First-principles data

At the HSE06 hybrid DFT level, LiNbO3-type ZnSnO$_{3}$ (R3c, no. 161) shows a calculated least direct gap of 3.13 eV and a calculated band gap with spin-orbit coupling of 3.12 eV. In experiments on it, the band gap is 3.4 eV.

At the r2SCAN meta-GGA level, the (201) orthorhombic Cu$_{4}$Te$_{5}$Se surface (Pmmn, no. 59) shows a surface energy of 0.3 J/m².

According to a fit to the RPA's screening (on r2SCAN's bands), monoclinic Lu$_{6}$Ge$_{4}$O$_{17}$ (P2/c, no. 13) has an inverse range of the screening of 1.39 Å⁻¹.

At the r2SCAN meta-GGA level, Sm2Mo2C3 (C2/m) shows a bulk modulus of 157 GPa.